Calculated properties

formula & space group & theory & film's extinction coefficient k at 248 nm & film's refractive index n at 248 nm \\
\hline
nickel palladium oxide NiPdO$_3$ & R-3 & r2SCAN+U with the gap of HSE06, with independent particles & 2.13 & 2.26 \\
calcium tin telluride Ca$_3$SnTe$_4$ & Pm-3m & r2SCAN+rVV10 with the gap of HSE06, with independent particles & 1.95 & 2.45 \\
Nb$_4$Ti$_4$Pb$_3$Ba$_4$O$_{24}$ & R-3m & r2SCAN, with independent particles & 1.53 & 2.80 \\
lithium ruthenium osmium boride LiRu$_2$Os$_3$B$_9$ & P-62m & r2SCAN, with independent particles & 2.54 & 2.35 \\
magnesium ruthenium oxide MgRu$_2$O$_8$ & P1 & r2SCAN with the gap of HSE06, with independent particles & 0.75 & 1.99 \\
WRe9Ru2Os3 & P-62m & r2SCAN, with independent particles & 3.86 & 2.33 \\
cobalt aluminum germanide Co$_2$AlGe & Fm-3m & r2SCAN, with independent particles & 1.59 & 3.01 \\
Hf2Zr2AsN4Br2 & R-3m & r2SCAN+D4, with independent particles & 1.66 & 2.87 \\
WBi$_4$O$_8$Te & P-42m & r2SCAN with the gap of HSE06, with independent particles & 1.68 & 2.40 \\
Li2Ag4Te3 & P-3m1 & r2SCAN+D4 with the gap of HSE06, with independent particles & 1.99 & 2.84 \\
strontium calcium magnesium telluride Sr$_5$Ca$_4$MgTe$_{10}$ & P-1 & r2SCAN with the gap of HSE06, with independent particles & 1.43 & 2.87 \\
NbTaScO$_2$N$_3$ & Cmc2$_1$ & r2SCAN with the gap of HSE06, with independent particles & 1.38 & 2.77 \\
titanium niobium oxide Ti$_2$NbO$_6$ & C2/m & r2SCAN+U, with independent particles & 1.53 & 2.26 \\
La6Ni6P17 & I-43m & r2SCAN, with independent particles & 2.26 & 2.47 \\
Cu5Co3GaAlO10 & R3m & r2SCAN+U with the gap of HSE06, with independent particles & 1.57 & 2.71 \\
ReO3-type UO$_3$ & - & r2SCAN with the gap of HSE06, with independent particles & 1.47 & 2.52 \\
indium titanium oxide InTi$_2$O$_5$ & C2/m & r2SCAN with the gap of HSE06, with independent particles & 1.20 & 2.80 \\
barium rhenium iridium boride BaReIrB$_2$ & I-4m2 & r2SCAN, with independent particles & 1.77 & 2.68 \\
Cd2Nb2O7 & Fd-3m & r2SCAN with the gap of HSE06, with independent particles & 1.17 & 3.72 \\
BaPbTi2O6 & I4mm & r2SCAN with the gap of HSE06, with independent particles & 0.49 & 3.20 \\